Simulation summary

crystal & space group & method & remark & energy of mixing ΔE$_{mix}$ (reference states: Sn$_2$TaSe$_4$Te$_2$ and Zr$_2$TaSe$_4$Te$_2$, both in space group C2/m) [meV/atom] \\
\hline
monoclinic ZrSnTaSe$_4$Te$_2$ & Cm & PET-OMAD-S (machine-learned potential) & doubtful: the cell and its end members may not have kept one structure & -2.915 \\